DFT results

Compound & System & Theory & Remark & Energy referenced to the wurtzite polymorph [meV per formula unit] \\
\hline
rock salt GaN with Sr on 4.17% of the cation sites and Zr on 4.17% of the cation sites & stress-free, one quasi-random Ga44Sr2Zr2N48 cell & r2SCAN & the same calculation in r2SCAN+rVV10 missed its lab check & 815.9 \\
planar-constrained layered-hexagonal Al$_{0.67}$Sc$_{0.33}$N:As (As on 2.08% of anion sites) & stress-free, one quasi-random Al32Sc16N47As cell & r²SCAN+rVV10 & not checked against measurements & 126.6 \\
rs-AlN with 8.33 cation% Sb & stress-free, one quasi-random Al44Sb4N48 cell & PBEsol & the same calculation in r2SCAN+rVV10 missed its lab check & 331.8 \\
layered hexagonal (held flat) AlN with In on 12.5% of the cation sites and Y on 12.5% of the cation sites & stress-free, one quasi-random Al36In6Y6N48 cell & PBEsol & not checked against measurements & 215.8 \\
rs-ZnO with 16.7 cation% Co & stress-free, one quasi-random Zn40Co8O48 cell & LDA & the same calculation in r2SCAN+rVV10 missed its lab check; a structure has almost no gap, so the k-mesh may be too coarse & 166.0 \\
AlN, layered hexagonal, buckling suppressed by constraint, cation-site dopants Li (4.17%) and P (4.17%) & stress-free, one quasi-random Al44Li2P2N48 cell & PBEsol & not checked against measurements & 184.7 \\
Zn$_{0.67}$Mg$_{0.33}$O in the flat-layer P6_3/mmc-type hexagonal structure (planarity imposed), 4.17% of cation sites occupied by Be & stress-free, one quasi-random Zn30Mg16Be2O48 cell & r2SCAN & not checked against measurements & 68.4 \\
AlN, layered hexagonal, buckling suppressed by constraint, cation-site dopants Sr (12.5%) and Zr (12.5%) & stress-free, one quasi-random Al36Sr6Zr6N48 cell & LDA & not checked against measurements & 161.4 \\
AlN, layered hexagonal, buckling suppressed by constraint, cation-site dopants Ca (12.5%) and Sn (12.5%) & stress-free, one quasi-random Al36Ca6Sn6N48 cell & LDA & not checked against measurements & 199.8 \\
zinc blende AlN with C on 2.08% of the anion sites and O on 2.08% of the anion sites & stress-free, Al48CN46O cell & r2SCAN & not checked against measurements & 50.4 \\
ZnO, layered hexagonal, buckling suppressed by constraint, cation-site dopants Na (16.7%) and Y (16.7%) & stress-free, one quasi-random Zn32Na8Y8O48 cell & r²SCAN+rVV10 & not checked against measurements & 32.7 \\
Al$_{0.67}$Sc$_{0.33}$N, layered hexagonal, buckling suppressed by constraint, cation-site dopants Ca (8.33%) and Ti (8.33%) & stress-free, one quasi-random Al24Sc16Ti4Ca4N48 cell & r²SCAN+rVV10 & not checked against measurements & 54.1 \\
ZB Al$_{0.75}$Sc$_{0.25}$N containing 4.17% zinc and 4.17% zirconium (cation basis) & stress-free, one quasi-random Al32Sc12Zr2Zn2N48 cell & LDA & not checked against measurements & 104.7 \\
rs-ZnS with 50 cation% Cd & stress-free, one quasi-random Zn24Cd24S48 cell & r²SCAN+rVV10 & this method missed its lab check & 313.4 \\
rock salt AlN with Ga on 8.33% of the cation sites and La on 8.33% of the cation sites & stress-free, one quasi-random Al40Ga4La4N48 cell & r²SCAN+rVV10 & this method missed its lab check & 505.9 \\
ZnO, layered hexagonal, buckling suppressed by constraint, cation-site dopants Li (25%) and In (25%) & stress-free, one quasi-random Zn24Li12In12O48 cell & r2SCAN & not checked against measurements & 43.9 \\
zinc blende Zn0.67Mg0.33O with Al on 8.33% of the cation sites and compensating vacancies on 4.17% of the cation sites & stress-free, one quasi-random Zn26Mg16Al4O48 cell & r2SCAN & not checked against measurements & 35.3 \\
hexagonal AlN (layered, basal planes fixed flat) with site occupancies of 2.08% Ca (cation) and 2.08% O (anion) & stress-free, one quasi-random Al47CaN47O cell & PBEsol & not checked against measurements & 180.1 \\
ZB AlN containing 12.5% strontium and 12.5% hafnium (cation basis) & stress-free, one quasi-random Al36Sr6Hf6N48 cell & HSE06 on r²SCAN+rVV10 geometries & not checked against measurements & 79.4 \\
zinc blende Zn0.67Mg0.33O with Sn on 4.17% of the cation sites and compensating vacancies on 4.17% of the cation sites & stress-free, one quasi-random Zn28Mg16Sn2O48 cell & LDA & not checked against measurements & 61.3 \\
rock salt ZnO with Ca on 16.7% of the cation sites & stress-free, one quasi-random Zn40Ca8O48 cell & r2SCAN & the same calculation in r2SCAN+rVV10 missed its lab check & 132.3 \\
zinc blende GaN with Dy on 4.17% of the cation sites & stress-free, one quasi-random Ga46Dy2N48 cell & r2SCAN & not checked against measurements & 20.0 \\
layered hexagonal (held flat) Zn0.67Mg0.33O with Se on 8.33% of the anion sites & stress-free, one quasi-random Zn32Mg16O44Se4 cell & r²SCAN+rVV10 & not checked against measurements & 107.3 \\
GaN, layered hexagonal, buckling suppressed by constraint, cation-site dopants Mg (4.17%) and Ta (2.08%) & stress-free, one quasi-random Ga45Mg2TaN48 cell & r2SCAN & not checked against measurements & 438.8 \\